Simulation summary

Formula & Space group & System & Theory & Remark & Result \\
\hline
triclinic nickel hydrazinium sulfate (Ni(N₂H₅)₂(SO₄)₂) & P1̄ & (100) facet, terminated by O (out of SO₂) over H, SO (out of SO₂) and O, from the bulk band edges & r2SCAN+U+rVV10 & - & CBM depth below vacuum 3.70 eV \\
triclinic Y₂Co(SO₄)₂(TeO₃)₂ & P1̄ & V_S (q = 0) center, sulfur-rich environment & r2SCAN+U & - & ΔEf 8.82 eV \\
AlB2-type scandium diboride & - & Al at infinite dilution & r2SCAN & it replaces Sc; with a chemical potential of -2.66 eV for the replaced atom & ΔH_sol (elemental solute reference) -0.19 eV \\
2H-aluminum nitride & - & O_N-O_N associate & r2SCAN & - & (2+/0) defect level above the top of the valence band 3.74 eV; (0/2-) defect level above the top of the valence band 4.90 eV \\
Cu2MgSiSe4 & Pmn21 & Al on Si's site, in the growth that favours it most & r2SCAN with HSE06 band edges & - & formation energy with the Fermi level at midgap -0.03 eV \\
monoclinic Y₅Rh₂O₁₂ & C2/m & (112̄) facet, terminated by O over RhO₄ & r2SCAN & - & WF 5.18 eV \\
orthorhombic vanadium pentoxide (V₂O₅) & Pnma & Hᵢ center & r2SCAN+rVV10 with HSE06 band edges & - & zero-phonon line for hole capture in charge state 0 2.70 eV; Franck-Condon shift dFC for capture of a hole by a center of charge 0 0.35 eV; average phonon energy ⟨ħω⟩ for hole trapping at a defect of charge 0 96 meV; Huang–Rhys factor (lower bound) for hole capture in the 0 charge state 3.6; crossing-point barrier for nonradiative multiphonon hole capture by the center in charge state 0 3.93 eV; emission peak energy for radiative hole capture in charge state 0 2.35 eV \\
orthorhombic yttrium cobaltite (YCoO₃) & Pnma & V_Y center & r2SCAN with HSE06 band edges & further charges may be stable & zero-phonon line for hole capture in charge state 0 1.64 eV; Franck-Condon shift dFC for capture of a hole by a center of charge 0 0.22 eV; average phonon energy ⟨ħω⟩ for hole trapping at a defect of charge 0 48 meV; Huang–Rhys factor (lower bound) for hole capture in the 0 charge state 4.5; crossing-point barrier for nonradiative multiphonon hole capture by the center in charge state 0 2.33 eV; emission peak energy for radiative hole capture in charge state 0 1.42 eV \\
monoclinic double perovskite Sr₂NiTeO₆ & - & (110) facet, terminated by a half layer of Ni over O & r2SCAN+U & - & surface formation energy 1.16 J/m² \\
zinc blende gallium arsenide & - & N_As-Sn_Ga associate & r2SCAN & - & binding energy Eb ((N_As-Sn_Ga) (q = +1) from N_As (q = 0) + Sn_Ga (q = +1), positive means attraction) 0.00 eV \\
La4Zr3O12 & P1 & Zr vacancy, site 1a at 0.84 0.7 0.46, in the growth that favours it most & r2SCAN with HSE06 band edges & - & energy of formation for net charge +4 with the electron chemical potential at the VBM 0.42 eV; energy of formation for net charge +1 with the electron chemical potential at the VBM 3.27 eV; energy of formation for net charge 0 with the electron chemical potential at the VBM 4.75 eV; energy of formation for net charge -1 with the electron chemical potential at the VBM 6.25 eV; energy of formation for net charge -4 with the electron chemical potential at the VBM 12.16 eV \\
NdCuS2 & P21/c & Nd vacancy & HSE06 & further charges may be stable; 4f levels left out & (+/-) defect level above the top of the valence band 0.18 eV; (+/-) defect level below the bottom of the conduction band 1.88 eV; (-/3-) defect level above the top of the valence band 0.60 eV; (-/3-) defect level below the bottom of the conduction band 1.47 eV \\
H-type lanthanum disilicate & - & (010) facet, terminated by O over SiO, from the bulk band edges & HSE06 & - & ionization potential 7.95 eV \\
CaAl2.5Ga1.5O7 & C2/c & random alloy & r2SCAN & - & volume 12.8 Å³/atom \\
hexagonal Zr₅Sb₃S & P6₃/mcm & (112̄2) facet, terminated by Sb over 2 Zr & r2SCAN & - & outward displacement of the outermost Sb atoms relative to the slab centre -0.09 angstrom \\
baddeleyite-type hafnium oxide & - & Sr_Hf-Sr_Hf associate & r2SCAN & the host may rearrange around Sr_Hf–Sr_Hf(-2) & metastable (-/2-) defect level above the top of the valence band 0.49 eV; metastable (2-/3-) defect level above the top of the valence band 1.57 eV \\
Y2MnCrO6 & P21/c & (010) surface, ending in 2 O over Y, pattern: 1 of 2 that end so, from the bulk band edges & r2SCAN+U & - & ionization potential 5.16 eV \\
triclinic ZnV₃O₈ & P1 & (11̄0) facet, terminated by O over O and V, from the bulk band edges & HSE06 & - & ionization potential 8.04 eV \\
tetragonal Gd₂Au₂Sn & P4/mbm & (201) facet, terminated by Au over Gd & r2SCAN & - & sphere-integrated magnetic moment of the topmost gadolinium atoms 7.12 Bohr magnetons \\
SrMgF4 & Cmc21 & Sm on Sr's site, in the growth that favours it most & r2SCAN with HSE06 band edges & further charges may be stable & energy of formation for net charge +1 with the electron chemical potential at the VBM -6.73 eV \\
Ti3O5 & C2/m & (100) surface, ending in 2 O over 2 Ti & r2SCAN & - & outward displacement of the outermost O atoms relative to the slab centre -0.10 angstrom \\
spinel Y₂MgSe₄ & - & Zr_Y center & r2SCAN+rVV10 with HSE06 band edges & further charges may be stable & no. of unpaired electrons for defect charge +1 0.00; no. of unpaired electrons for defect charge 0 1 \\
orthorhombic Y₃GaS & Cmcm & (001) facet, terminated by a half layer of YGa over Y & r2SCAN+rVV10 & - & surface formation energy 1.29 J/m² \\
CaCuAuSi2 & I4/mmm & random alloy & r2SCAN & - & ΔE_mix 0.0 meV/atom; regular-solution interaction parameter 0.000 eV per shared site; mass per unit volume 6.79 g/cm3; unit-cell volume increase over the Vegard value 0.2 % \\